compound; system; theory; remark; segregation energy from a substitutional site in bulk Mo (negative if bound) (most stable site) [eV]
Au at the [1-10] Σ19 (116) symmetric tilt grain boundary in bcc Mo; one solute atom per 0.61 nm²; GGA-PBEsol; the same calculation in r2SCAN missed its lab check; -1.29